DFT-LDA run on trigonal CsHgBiF₆ (112̄0) surface (space group P312, trigonal), 12.5 Å film finished: E_vac − E_CBM = 2.82 eV
HLE17 run on barium copper sulfur fluoride, (100)-oriented film, about 8 Å thick, with H for the outermost F finished: E_vac − E_CBM = 2.32 eV
HSE run on rhombohedral ordered GeHf₀.₅Ti₀.₅O₃ (112̄0) surface (space group R3m, rhombohedral), 8.4 Å film finished: E_vac − E_CBM = 2.40 eV
LDA+U run on CdI2-type cobalt(II) bromide, 2D sheet, 1 layer finished: E_vac − E_CBM = 4.83 eV